Computed values

Crystal; Functional; Remark; Result
the gas-phase reaction Hf(NMe2)(OMe)3 → HfH(OMe)3 + MeN=CH2; ωB97M-V//PBE0-D3(BJ); "not checked against measurements; the saddle lies below the separated products"; "ΔH‡ (298 K), one step 174.2 kJ mol⁻¹; GTS − G_reactants at 298 K and 1 bar, single step 181 kJ mol⁻¹; GTS − G_reactants at 500 K and 1 bar, single step 185 kJ mol⁻¹; GTS − G_reactants at 700 K and 1 bar, single step 188 kJ mol⁻¹"
the gas-phase reaction SnH3(NH2) → SnH2 + NH3; PBE0-D3(BJ); not checked against measurements; "ΔH‡ (298 K), one step 193.7 kJ mol⁻¹; entropy change from reactants to transition state at 298 K and 1 bar, one step 4 J/(mol K)"